First-principles data

We ran PBEsol on neutral Ni_Zn in NiCu₆Zn in P4/mmm, tetragonal (simulation box of 32 atoms) and found that its density of states within about 0.4 eV of the Fermi energy is 0.384 states/eV per atom.
We ran r2SCAN on Ni_Rh in RhSi₂ in C2/m, monoclinic (on 1 of 12 sublattice sites) and found that its ΔE_sub is 0.53 eV.
We ran HSE06 on the (010) surface of PbCd2ZnSe4 in Cm (8.5 Å film) and found that its electron affinity (EA) is 3.51 eV.
When neutral In_Te in InGa₃TeSe₃ in P3m1, trigonal (simulation box of 32 atoms) is calculated with rVV10 (remark: doubtful: the moment doesn't fit the electron count, so bands are partly filled on this k-mesh), the M_tot per cell is 0.556 Bohr magnetons and the maximum local spin moment is 0.062 Bohr magnetons.
We ran PBEsol on the (101̄0) facet of ZrCrGe in P6̄2m, hexagonal (thickness t = 17.5 Å) and found that its surface energy γ is 2.50 J/m2.
When WP2 in C2/m is calculated with r2SCAN, the density of states within about 0.4 eV of the Fermi energy is 0.295 states/eV per atom.
When CoPt4Ni3 in C2/m is calculated with PBEsol, the density of states within about 0.4 eV of the Fermi energy is 1.291 states/eV per atom, the spin polarization around the Fermi energy is -52.89 % and the maximum local spin moment is 1.959 Bohr magnetons.
We ran PBEsol on Cu_Cd (site 4 of 4) in Cd₄ZnS₄Te in R3m, rhombohedral (on 1 of 16 sublattice sites) (remark: doubtful: the moment doesn't fit the electron count, so bands are partly filled on this k-mesh) and found that its M_tot per cell is 0.554 Bohr magnetons and its maximum local spin moment is 0.122 Bohr magnetons.
When H substituting for N in rock-salt MnN in Fm-3m (1 in 16) is calculated with PBEsol (remark: not the ground state), the density of states within about 0.4 eV of the Fermi energy is 0.605 states/eV per atom, the spin polarization around the Fermi energy is -16.70 %, the M_tot per cell is 40.82 Bohr magnetons and the maximum local spin moment is 2.402 Bohr magnetons.
We ran PBEsol on ordered AlP₀.₂Sb₀.₈ in Imm2, orthorhombic and found that its isotropic aggregate VP is 5.016 km s⁻¹, its S-wave velocity of the polycrystalline material is 2.802 km s⁻¹ and its θD from elastic constants is 308.5 K.
When PtPd3Se8 in C2/m is calculated with LDA, the density of states within about 0.4 eV of the Fermi energy is 0.376 states/eV per atom.
When Sc₂BiSbTe₆ in Pm, monoclinic is calculated with LDA, the computed smallest valence-to-conduction band gap at the same k-point is 0.764 eV.